Computed values

With RPBE on r²SCAN geometries, we obtain for interstitial Cd (Cd_i) diffusion in tetragonal WSi2 (I4/mmm) (remark: not checked against measurements; may not be converged with the cell's size; a lower, disordered structure isn't counted) a solution energy at the highest saddle (against bulk Cd) of 9.14 eV.